First-principles data

Within PBEsol, sodium silver fluoride (NaAgF₂) (space group P6₃/mmc, no. 194) is found to have a k at 193 nm of 0.701.
ScSeCl (space group F4̄3m, no. 216) was studied in PBEsol, where its k at 193 nm equals 1.127 and its n_e − n_o equals 0.000.
Within PBEsol, potassium sodium lithium selenide (KNaLi₂Se₂) (space group P4mm, no. 99) is found to have a k at 193 nm of 1.966.
Sr3La2O5Te (space group P4/mmm) was studied in PBEsol, where its k at 193 nm equals 1.409.
Within PBEsol, LiSrBi (space group P63/mmc) is found to have a k at 193 nm of 1.745.
cesium rubidium mercury telluride (CsRbHgTe) (space group F4̄3m, no. 216) was studied in WC, where its k at 193 nm equals 2.246.
BaHfIrAl (space group F-43m) was studied in BEEF-vdW, where its k at 193 nm equals 2.353.
Within PBEsol, strontium hafnium sulfide (Sr₂HfS₄) (space group I4/mmm, no. 139) is found to have a k at 193 nm of 1.525.
lithium hexafluorotitanate (space group Fm3̄m, no. 225) was studied in vdW-DF2, where its k at 193 nm equals 0.564.